Calculated properties

Crystal & Case & Theory & Remark & Result \\
\hline
gaseous Hf(NMe2)3(SMe) & name: tris(dimethylamido)(methanethiolato)hafnium & G0W0@ωB97X-D3(BJ)//ωB97X-D3(BJ) & not checked against measurements & binding energy of occupied level 7 (counted from the highest, with levels of like energy grouped) 13.0 eV; binding energy of occupied level 8 (counted from the highest, with levels of like energy grouped) 13.8 eV; binding energy of occupied level 9 (counted from the highest, with levels of like energy grouped) 14.4 eV; binding energy of occupied level 10 (counted from the highest, with levels of like energy grouped) 15.0 eV; binding energy of occupied level 11 (counted from the highest, with levels of like energy grouped) 15.5 eV; binding energy of occupied level 12 (counted from the highest, with levels of like energy grouped) 16.0 eV \\
gaseous Rh(SiH3)(CO)2 & name: dicarbonyl(silyl)rhodium & G0W0@ωB97X-D3(BJ)//ωB97X-D3(BJ) & not checked against measurements & binding energy of occupied level 7 (counted from the highest, with levels of like energy grouped) 12.2 eV; binding energy of occupied level 8 (counted from the highest, with levels of like energy grouped) 14.8 eV; binding energy of occupied level 9 (counted from the highest, with levels of like energy grouped) 16.4 eV; binding energy of occupied level 10 (counted from the highest, with levels of like energy grouped) 16.7 eV; binding energy of occupied level 11 (counted from the highest, with levels of like energy grouped) 17.7 eV; binding energy of occupied level 12 (counted from the highest, with levels of like energy grouped) 19.3 eV \\
gaseous Ni(C2Me2)(CO)3 & name: (2-butyne)tricarbonylnickel & G0W0@ωB97X-D3(BJ)//ωB97X-D3(BJ) & not checked against measurements & binding energy of occupied level 7 (counted from the highest, with levels of like energy grouped) 14.7 eV; binding energy of occupied level 8 (counted from the highest, with levels of like energy grouped) 14.8 eV; binding energy of occupied level 9 (counted from the highest, with levels of like energy grouped) 15.2 eV; binding energy of occupied level 10 (counted from the highest, with levels of like energy grouped) 15.2 eV; binding energy of occupied level 11 (counted from the highest, with levels of like energy grouped) 15.7 eV; binding energy of occupied level 12 (counted from the highest, with levels of like energy grouped) 15.7 eV \\
gaseous TiCl4(thf) & name: tetrachloro(tetrahydrofuran)titanium & G0W0@ωB97X-D3(BJ)//ωB97X-D3(BJ) & not checked against measurements & binding energy of occupied level 7 (counted from the highest, with levels of like energy grouped) 12.6 eV; binding energy of occupied level 8 (counted from the highest, with levels of like energy grouped) 12.8 eV; binding energy of occupied level 9 (counted from the highest, with levels of like energy grouped) 12.8 eV; binding energy of occupied level 10 (counted from the highest, with levels of like energy grouped) 12.9 eV; binding energy of occupied level 11 (counted from the highest, with levels of like energy grouped) 13.2 eV; binding energy of occupied level 12 (counted from the highest, with levels of like energy grouped) 13.3 eV \\
gaseous SiCl3(NiPr2) & name: trichloro(diisopropylamino)silane & G0W0@ωB97X-D3(BJ)//ωB97X-D3(BJ) & - & binding energy of occupied level 7 (counted from the highest, with levels of like energy grouped) 12.5 eV; binding energy of occupied level 8 (counted from the highest, with levels of like energy grouped) 12.6 eV; binding energy of occupied level 9 (counted from the highest, with levels of like energy grouped) 12.8 eV; binding energy of occupied level 10 (counted from the highest, with levels of like energy grouped) 13.0 eV; binding energy of occupied level 11 (counted from the highest, with levels of like energy grouped) 13.9 eV; binding energy of occupied level 12 (counted from the highest, with levels of like energy grouped) 14.4 eV \\
gaseous NiPr & name: isopropylnitrene & G0W0@ωB97X-D3(BJ)//ωB97X-D3(BJ) & not checked against measurements & binding energy of occupied level 7 (counted from the highest, with levels of like energy grouped) 14.3 eV; binding energy of occupied level 8 (counted from the highest, with levels of like energy grouped) 14.9 eV; binding energy of occupied level 9 (counted from the highest, with levels of like energy grouped) 15.4 eV; binding energy of occupied level 10 (counted from the highest, with levels of like energy grouped) 16.1 eV; binding energy of occupied level 11 (counted from the highest, with levels of like energy grouped) 16.5 eV; binding energy of occupied level 12 (counted from the highest, with levels of like energy grouped) 18.4 eV \\
gaseous HfCpF & name: (cyclopentadienyl)fluorohafnium & G0W0@ωB97X-D3(BJ)//ωB97X-D3(BJ) & not checked against measurements; spin-contaminated & binding energy of occupied level 7 (counted from the highest, with levels of like energy grouped) 14.7 eV; binding energy of occupied level 8 (counted from the highest, with levels of like energy grouped) 18.1 eV; binding energy of occupied level 9 (counted from the highest, with levels of like energy grouped) 18.5 eV; binding energy of occupied level 10 (counted from the highest, with levels of like energy grouped) 23.1 eV; binding energy of occupied level 11 (counted from the highest, with levels of like energy grouped) 27.5 eV; binding energy of occupied level 12 (counted from the highest, with levels of like energy grouped) 34.2 eV \\
gaseous CoMe & name: methylcobalt & G0W0@ωB97X-D3(BJ)//ωB97X-D3(BJ) & not checked against measurements & binding energy of occupied level 7 (counted from the highest, with levels of like energy grouped) 10.7 eV; binding energy of occupied level 8 (counted from the highest, with levels of like energy grouped) 13.4 eV; binding energy of occupied level 9 (counted from the highest, with levels of like energy grouped) 13.5 eV; binding energy of occupied level 10 (counted from the highest, with levels of like energy grouped) 21.2 eV \\
gaseous (CF3)2CHOH & name: hexafluoroisopropanol & G0W0@ωB97X-D3(BJ)//ωB97X-D3(BJ) & - & binding energy of occupied level 7 (counted from the highest, with levels of like energy grouped) 16.5 eV; binding energy of occupied level 8 (counted from the highest, with levels of like energy grouped) 16.8 eV; binding energy of occupied level 9 (counted from the highest, with levels of like energy grouped) 17.2 eV; binding energy of occupied level 10 (counted from the highest, with levels of like energy grouped) 17.4 eV; binding energy of occupied level 11 (counted from the highest, with levels of like energy grouped) 17.9 eV \\
gaseous In(NMe3) & name: (trimethylamine)indium & G0W0@ωB97X-D3(BJ)//ωB97X-D3(BJ) & not checked against measurements & binding energy of occupied level 7 (counted from the highest, with levels of like energy grouped) 13.9 eV; binding energy of occupied level 8 (counted from the highest, with levels of like energy grouped) 14.7 eV; binding energy of occupied level 9 (counted from the highest, with levels of like energy grouped) 16.6 eV; binding energy of occupied level 10 (counted from the highest, with levels of like energy grouped) 16.9 eV; binding energy of occupied level 11 (counted from the highest, with levels of like energy grouped) 20.4 eV; binding energy of occupied level 12 (counted from the highest, with levels of like energy grouped) 23.0 eV \\
gaseous RuH2(PF3)3 & name: dihydridotris(trifluorophosphine)ruthenium & G0W0@ωB97X-D3(BJ)//ωB97X-D3(BJ) & not checked against measurements & binding energy of occupied level 7 (counted from the highest, with levels of like energy grouped) 14.6 eV; binding energy of occupied level 8 (counted from the highest, with levels of like energy grouped) 16.1 eV; binding energy of occupied level 9 (counted from the highest, with levels of like energy grouped) 16.5 eV; binding energy of occupied level 10 (counted from the highest, with levels of like energy grouped) 17.6 eV; binding energy of occupied level 11 (counted from the highest, with levels of like energy grouped) 18.7 eV; binding energy of occupied level 12 (counted from the highest, with levels of like energy grouped) 19.1 eV \\
gaseous SeMe(NCO) & name: (isocyanato)(methyl)selenium & G0W0@ωB97X-D3(BJ)//ωB97X-D3(BJ) & - & binding energy of occupied level 7 (counted from the highest, with levels of like energy grouped) 16.0 eV; binding energy of occupied level 8 (counted from the highest, with levels of like energy grouped) 16.5 eV; binding energy of occupied level 9 (counted from the highest, with levels of like energy grouped) 17.5 eV \\
gaseous ReO3Cl & name: chlorotrioxorhenium & G0W0@ωB97X-D3(BJ)//ωB97X-D3(BJ) & not checked against measurements & binding energy of occupied level 7 (counted from the highest, with levels of like energy grouped) 16.1 eV; binding energy of occupied level 8 (counted from the highest, with levels of like energy grouped) 16.4 eV; binding energy of occupied level 9 (counted from the highest, with levels of like energy grouped) 26.2 eV; binding energy of occupied level 10 (counted from the highest, with levels of like energy grouped) 30.0 eV \\
gaseous TaO(OMe) & name: methoxooxotantalum & G0W0@ωB97X-D3(BJ)//ωB97X-D3(BJ) & not checked against measurements; spin-contaminated & binding energy of occupied level 7 (counted from the highest, with levels of like energy grouped) 16.3 eV; binding energy of occupied level 8 (counted from the highest, with levels of like energy grouped) 16.6 eV; binding energy of occupied level 9 (counted from the highest, with levels of like energy grouped) 22.9 eV; binding energy of occupied level 10 (counted from the highest, with levels of like energy grouped) 27.3 eV; binding energy of occupied level 11 (counted from the highest, with levels of like energy grouped) 31.3 eV \\
gaseous Si(SiH3)2 & name: bis(silyl)silicon & G0W0@ωB97X-D3(BJ)//ωB97X-D3(BJ) & - & binding energy of occupied level 7 (counted from the highest, with levels of like energy grouped) 18.7 eV \\
gaseous BMe2(OH) & name: hydroxydimethylborane & G0W0@ωB97X-D3(BJ)//ωB97X-D3(BJ) & - & binding energy of occupied level 7 (counted from the highest, with levels of like energy grouped) 15.3 eV; binding energy of occupied level 8 (counted from the highest, with levels of like energy grouped) 18.7 eV \\
gaseous CH2Br2 & name: dibromomethane & G0W0@ωB97X-D3(BJ)//ωB97X-D3(BJ) & not checked against measurements & binding energy of occupied level 7 (counted from the highest, with levels of like energy grouped) 21.5 eV; binding energy of occupied level 8 (counted from the highest, with levels of like energy grouped) 24.8 eV; binding energy of occupied level 9 (counted from the highest, with levels of like energy grouped) 26.7 eV \\